Calculated properties

DFT-PBE predicts that SnPd2Sm in P63/mmc (remark: 4f moments left out) has a net magnetization of 0.00 μB per atom.
DFT-r2SCAN gives EuMg(SO4)2 in P-3 (remark: the magnetic order is undecided) a net magnetization of 0.58 μB per atom.
DFT-PBE gives CrFeF6 in R-3 a net magnetization of 0.25 μB per atom.
DFT-r2SCAN gives AlHTe in Fdd2 a net magnetization of 0.00 μB per atom.
DFT-r2SCAN predicts that Zr5Lu2O13 in P1 has a net magnetization of 0.00 μB per atom.
DFT-r2SCAN predicts that Al3Hf5 in P63/mcm has a net magnetization of 0.07 μB per atom.
DFT-r2SCAN predicts that Ni2Ti in I4/mmm has a net magnetization of 0.00 μB per atom.
r2SCAN+rVV10 predicts that vacancy-ordered double perovskite HfK2Cl6 has a net magnetization of 0.00 μB per atom.
r2SCAN+U gives VFeF6 in P21/c a net magnetization of 0.00 μB per atom.
r2SCAN+rVV10 gives PdCsFrBr4 in C2/m a net magnetization of 0.00 μB per atom.
DFT-r2SCAN gives MgPb2TeO6 in R-3 a net magnetization of 0.00 μB per atom.
DFT-r2SCAN predicts that ZnPdTeO6 in P312 has a net magnetization of 0.00 μB per atom.